First-principles data

trigonal HfTaSSe3 (P3m1, no. 156), F replacing S (F_S), 1/4 substitution by optB88-vdW (remark: doubtful: the average over energy may be far from the value at the Fermi level itself, and can even change the other way) → DOS within ~0.4 eV of E_F 0.349 states/eV per atom
Ag2CuIn4 (C2/m), (100) surface, 11.9 Å film by r2SCAN+SOC (remark: doubtful: it includes the strain energy of another functional's geometry) → surface formation energy 0.8 J m-2
monoclinic BaSrAg4Sn2S4Se4 (P2, no. 3) by PET-OMAD-S (machine-learned potential) → S-wave velocity of the polycrystalline material 1.624 km/s, elastic-constant Debye temperature T_D 185.4 K
VCo2Ga (Fm-3m), (110) surface, 6.0 Å film by r2SCAN meta-GGA (remark: doubtful) → total magnetic moment per atom 0.2 Bohr magnetons per atom
tetragonal TiCu8 (I4/mmm, no. 139), Pt replacing Cu (Pt_Cu) (next to 10 Cu and 2 Ti), 1/24 substitution by HSE06 hybrid DFT (remark: doubtful: it includes the strain energy of another functional's geometry) → ΔE_sub -1.8 eV
orthorhombic Pd5CuGa6 (Cmmm, no. 65), (010) surface plane, film thickness 6.5 Å by HISS (remark: doubtful) → DOS within ~0.2 eV of E_F 0.321 states/eV per atom
CaH2O2 (P-3m1), neutral H vacancy, 45-atom cell, from the pure elements by rVV10 → E_f 2.9 eV
BaCoSi2, slab model of the (100) surface, ca. 10 Å thick, in the ordered crystal's own setting, outermost Ba sites occupied by La by DFT (PBEsol) → DOS within ~0.2 eV of E_F 0.860 states/eV per atom
Pd4AuCu, slab model of the (110) surface, ≈12 Å thick, Au → Li substitution at the outermost Au sites by r2SCAN meta-GGA → DOS within ~0.2 eV of E_F 1.153 states/eV per atom
tetragonal La6SnSb (P4/mmm, no. 123), neutral vacancy on the Sn sublattice (V_Sn), 32-atom host supercell, chemical potentials taken from the elemental phases by r2SCAN+SOC (remark: doubtful: it includes the strain energy of another functional's geometry) → E_f 3.7 eV
monoclinic Ga3Al2As3Sb2 (Cm, no. 8), (010) surface plane, film thickness 6.2 Å by DFT (PBEsol) → surface formation energy 0.7 J m-2
cubic uranium trialuminide (Pm-3m, no. 221) by DFT-LDA (remark: not the ground state) → DOS within ~0.4 eV of E_F 1.614 states/eV per atom, spin polarization near E_F 37.83 %, maximum local spin moment 1.570 Bohr magnetons
tetragonal TmCo2B2C (I4/mmm, no. 139) by DFT (PBEsol) → DOS within ~0.2 eV of E_F 1.709 states/eV per atom, spin polarization near E_F -75.90 %, maximum local spin moment 1.509 Bohr magnetons
monoclinic Ag2Cu3NiSn2 (Pm, no. 6), neutral Cu on the Ag site (Cu_Ag) (next to 2 Ag, 6 Cu and 4 Sn), 32-atom host supercell, chemical potentials taken from the elemental phases by DFT (PBEsol) → E_f -0.2 eV
RbK2I3 (P-3m1), (11-20) surface, 12.6 Å film by HSE03 → calculated band gap 4.1 eV
hexagonal CaAg3Ga2 (P6/mmm, no. 191), Si replacing Ga (Si_Ga), 1/12 substitution by r2SCAN meta-GGA → DOS within ~0.4 eV of E_F 0.378 states/eV per atom